DFT results

Q: What does a search for hops corrected in HSE06 (with a learned potential, which alone relaxed some or all structures) give for CdTiO3 (Pnma) (ion: Cd, by: vacancy, directions: 1)?
A: The migration barrier for Cd by vacancies along the easiest path, by HSE06 is 2.19 eV.